DFT results

At the HSE level, a vacancy on the S sublattice in Cu2HgSiSe3S (space group #8) shows a transition level above valence band (+2/0) of 0.17 eV, a transition level below conduction band (+2/0) of 0.91 eV, a transition level above valence band (0/-1) of 1.05 eV and a transition level below conduction band (0/-1) of 0.02 eV. At the r2SCAN with HSE06 band edges level, substitutional Nd on the Ge site in spinel germanium nitride (Wyckoff site 8a, x = 0.12, y = 0.12, z = 0.12) (remark: 4f levels left out) shows a transition level above valence band (+3/-1) of 0.71 eV and a transition level below conduction band (+3/-1) of 2.73 eV. At the HSE level, the Hf–vacancy complex (Hf_Al–V_O) in rhombohedral perovskite lanthanum aluminate shows a transition level above valence band (+3/+2) of 2.85 eV, a transition level below conduction band (+3/+2) of 2.61 eV, a transition level above valence band (+2/+1) of 3.48 eV, a transition level below conduction band (+2/+1) of 1.99 eV, a transition level above valence band (+1/0) of 5.03 eV and a transition level below conduction band (+1/0) of 0.43 eV. According to HSE, a vacancy on the Bi sublattice in α-dibismuth trimolybdenum dodecaoxide (site multiplicity 4, Wyckoff letter e, coordinates 0.09 0.13 0.42) (remark: further charges may be stable) has a transition level above valence band (+3/+2) of 0.10 eV and a transition level below conduction band (+3/+2) of 3.58 eV. According to r2SCAN with HSE06 band edges, a Nb-on-In antisite in double perovskite barium indium niobate (remark: further charges may be stable) has a transition level above valence band (+2/+1) of 4.11 eV, a transition level below conduction band (+2/+1) of 1.01 eV, a transition level above valence band (+1/0) of 4.15 eV, a transition level below conduction band (+1/0) of 0.97 eV, a transition level above valence band (0/-1) of 4.17 eV and a transition level below conduction band (0/-1) of 0.95 eV. According to HSE, a H interstitial defect in silicon (Si) has a transition level above valence band (+1/-1) of 0.81 eV and a transition level below conduction band (+1/-1) of 0.34 eV. According to HSE, a vacancy on the Se sublattice in 3R-tungsten diselenide (Wyckoff site 3a, x = 0, y = 0, z = 0.25) has a transition level above valence band (0/-1) of 1.12 eV and a transition level below conduction band (0/-1) of 0.42 eV. At the r2SCAN with HSE06 band edges level, the Ba self-interstitial in 9R perovskite barium metasilicate (remark: further charges may be stable) shows a transition level above valence band (+2/0) of 3.38 eV and a transition level below conduction band (+2/0) of 1.93 eV. According to HSE, the Bi self-interstitial in BiSb3Te6 (space group #8) (remark: further charges may be stable) has a transition level above valence band (+3/+1) of 0.42 eV, a transition level below conduction band (+3/+1) of 0.09 eV, a transition level above valence band (+1/-1) of 0.44 eV and a transition level below conduction band (+1/-1) of 0.08 eV. At the HSE level, substitutional O on the Sb site in Ga4SnSb2Se (space group #121) shows a transition level above valence band (+1/-1) of 0.28 eV and a transition level below conduction band (+1/-1) of 0.39 eV. According to HSE, a vacancy on the Y sublattice in CaYAuSe3 (space group #11) has a transition level above valence band (-2/-3) of 0.39 eV and a transition level below conduction band (-2/-3) of 0.07 eV. At the HSE level, a vacancy on the As sublattice in zinc monoarsenide (ZnAs) (space group #61) shows a transition level above valence band (+1/-1) of 0.42 eV, a transition level below conduction band (+1/-1) of 0.49 eV, a transition level above valence band (-1/-2) of 0.50 eV, a transition level below conduction band (-1/-2) of 0.40 eV, a transition level above valence band (-2/-3) of 0.51 eV and a transition level below conduction band (-2/-3) of 0.40 eV. According to HSE, substitutional Zr on the Y site in YCuTe2 (space group #156) has a transition level above valence band (+1/0) of 0.56 eV and a transition level below conduction band (+1/0) of 0.56 eV. According to HSE, a H interstitial defect in antiperovskite Sr3SnO (space group #221) (remark: further charges may be stable) has a transition level above valence band (+1/-1) of 0.10 eV and a transition level below conduction band (+1/-1) of 0.06 eV. According to HSE, a H interstitial defect in bismuth diselenide (BiSe2) (space group #12) has a transition level above valence band (+1/-1) of 0.66 eV and a transition level below conduction band (+1/-1) of 0.37 eV. According to DD-RSH-CAM, substitutional Nb on the Sn site in zinc tin antimonide (ZnSnSb2) (space group #122) has a transition level above valence band (0/-1) of 0.19 eV and a transition level below conduction band (0/-1) of 0.46 eV.